Simulation summary

potassium tetrafluoronickelate(II) (No. 139) by DFT (PBE) → unit-cell parameter a 4.065 Å, unit cell dimension c 13.23 Å; vs experiment: a = 3.994, c = 13.04 Å (K2NiF4 type, 80 K)
NbSi₃C₄ (No. 160) by r2SCAN meta-GGA → unit-cell parameter a 3.139 Å, unit cell dimension c 31.80 Å, density 4.133 g/cm³, mean NN distance 1.919 Å, closest atom–atom distance 1.892 Å